Q: What does transition-state theory on r²SCAN+rVV10 (no better than guessing on published processes) give for the initial uptake of tricarbonyl(2,3-dimethylbutadiene)ruthenium with no inhibitor on bare Ru(0001) versus amorphous Ta2O5 with 4.7 OH per nm² (precursor at 10 Pa) (remark: this method missed its lab check on sticking probabilities; first steps on ideal surfaces, not a film's selectivity; one patch of a glass that a learned potential made; the limits are for a further step that takes 1 s or no time; the slab has a lower form; this approach missed its lab check on selectivity; uptake on Ru(0001) may be too high; uptake on Ta2O5 may be too low)?
A: The lower limit of log10 r_uptake(Ru(0001)) − log10 r_uptake(Ta₂O₅) at 150 °C is 3.4, the lower limit of log10 r_uptake(Ru(0001)) − log10 r_uptake(Ta₂O₅) at 250 °C is 4.0, the lower limit of log10 r_uptake(Ru(0001)) − log10 r_uptake(Ta₂O₅) at 350 °C is 4.3, the upper estimate of log10 of the uptake rate on Ru(0001) relative to Ta₂O₅ at 150 °C is 6.2, the upper estimate of log10 of the uptake rate on Ru(0001) relative to Ta₂O₅ at 250 °C is 8.7 and the upper estimate of log10 of the uptake rate on Ru(0001) relative to Ta₂O₅ at 350 °C is 10.4.